DFT results

crystal; symmetry; theory; result
Cr₈Rh; I4/mmm; DFT (r2SCAN); magnetic moment 0.00 μB/atom
Sc₃GaC; Pm3̄m; DFT (r2SCAN); V/N 17.8 Å3/atom